DFT results

C (carbon) in Fd-3m, cubic, substitutional Cd, net charge: +1, number of unpaired electrons: 3 by PBEsol (partly with r2SCAN force constants) + T-matrix (remark: not checked against measurements; leaves out scattering by the defect's spin or reorientation; from a small supercell, whose images affect the defect strongly) -> resonant phonon-scattering frequency 5.2 THz
4H-carborundum in P6₃mc, hexagonal, Ti substitutional on C, 4H, C(h) site, q = +2, Ti off-site in an interstitial-vacancy-like geometry by r2SCAN + T-matrix (remark: not checked against measurements; the defect's scattering is probably a little low; a weak resonance can come from the cell's size) -> resonant phonon-scattering frequency 4.9 THz